First-principles data

An N atom (in C4H12NSi; bonded to 2 C and Si, and to Al of the surface) of the adsorbed product of the step O-H* + SiH2(NEt2)2 → O-SiH2(NEt2)* + HNEt2 on α-Al2O3(0001) chlorinated to 5.1 terminal Cl and 5.1 bridging OH per nm² (coverage = 0.73/nm2) was studied in r2SCAN+rVV10 (remark: the product may have lower forms), where its bond length N-C equals 1.51 Å, its bond length N-Si equals 1.85 Å, its bond length N-Al (to the surface) equals 1.99 Å and its height above the adsorbate-free surface's top heavy atom equals -0.4 Å.
An N atom (in C6H18N3Sn; bonded to 2 C and Sn) of reacted Sn(NMe2)4 (split into C6H18N3Sn (on Ni and Si) and C2H6N (on Si)) on clean NiSi(010) surface (indexed in Pnma with b as the shortest axis) (coverage = 0.44/nm2) was studied in r2SCAN+rVV10 (remark: the thin slab distorts; the surface is metastable, as it has a lower form; other products may be lower), where its bond length N-C equals 1.45 Å, its bond length N-Sn equals 2.07 Å and its height above the adsorbate-free surface's top heavy atom equals 4.1 Å.
Within r2SCAN+rVV10, an N atom (in C8H24HfN4; bonded to 2 C and Hf; one of 3 alike) of reacted Hf(NMe2)4 (turned into C8H24ClHfN4 (with Cl from the slab, on Si)) on chlorine-passivated Si0.5Ge0.5(100)-2×1 surface (one Cl on each dimer atom) (coverage = 0.82/nm2) (remark: one random arrangement of the alloy; other products may be lower) is found to have a bond length N-C of 1.45 Å, a bond length N-Hf of 2.05 Å and a height above the adsorbate-free surface's top heavy atom of 2.7 Å.
Within r2SCAN+rVV10, an N atom (in C2H6N; bonded to 2 C, and to Ti of the surface) of the adsorbed product of the step SiH(NMe2)3 → SiH(NMe2)2* + NMe2* on bare TiN(100) (coverage 0.86 per nm²) (remark: the program warned about the relaxation's electronic state; the product may have lower forms) is found to have a bond length N-C of 1.44 Å, a bond length N-Ti (to the surface) of 1.94 Å and a height above the adsorbate-free surface's top heavy atom of 2.1 Å.
Within r2SCAN+rVV10, an N atom (in C12H29N3Ta; bonded to C and Ta, and to Si of the surface) of reacted Ta(NtBu)(NEt2)3 (split into C12H29N3Ta (on Si) and C4H10N (on Si)) on bare Si(100) in the p(2×2) buckled-dimer reconstruction (coverage = 0.42/nm2) (remark: other products may be lower) is found to have a bond length N-C of 1.49 Å, a bond length N-Ta of 1.93 Å, a bond length N-Si (to the surface) of 1.82 Å and a height above the adsorbate-free surface's top heavy atom of 1.5 Å.
Within r2SCAN+rVV10, an N atom (in C4H13HfN2O; bonded to 2 C and Hf, and to Hf of the surface) of the adsorbed product of the step O-Hf(NMe2)3* + H2O → O-Hf(NMe2)2(OH)* + HNMe2 (earlier: Hf(NMe2)4 binds at O-H and loses NMe2 as HNMe2) on amorphous HfO2 with 6.7 OH groups/nm² (coverage = 0.84/nm2) (remark: one small patch, and a learned potential made the glass; the product may have lower forms) is found to have a bond length N-C of 1.47 Å, a bond length N-Hf of 2.23 Å, a bond length N-Hf (to the surface) of 2.30 Å and a height above the adsorbate-free surface's top heavy atom of -0.8 Å.
An N atom (in C4H13HfN2O; bonded to 2 C and Hf; accepting an H bond from O; one of 2 alike) of the adsorbed product of the step O-Hf(NMe2)3* + H2O → O-Hf(NMe2)2(OH)* + HNMe2 (earlier: Hf(NMe2)4 binds at O-H and loses NMe2 as HNMe2) on (0001)-oriented hexagonal La2O3 with a hydroxylated surface carrying 10.0 OH sites per nm² (coverage = 0.83/nm2) was studied in r2SCAN+rVV10 (remark: one of several forms of this termination; the surface is metastable, as it has a lower form; the product may have lower forms), where its bond length N-C equals 1.45 Å, its bond length N-Hf equals 2.17 Å, its hydrogen-bond length from H to its acceptor (accepted from O) equals 2.02 Å and its height above the adsorbate-free surface's top heavy atom equals 1.7 Å.
An N atom (bonded to 2 C and Ge, and to Cu of the surface) of intact adsorbed Ge(NMe2)4 on clean (111) surface of copper (coverage = 1.14/nm2) was studied in r2SCAN+rVV10, where its bond length N-C equals 1.48 Å, its bond length N-Ge equals 1.90 Å, its bond length N-Cu (to the surface) equals 2.29 Å and its height above the adsorbate-free surface's top heavy atom equals 2.5 Å.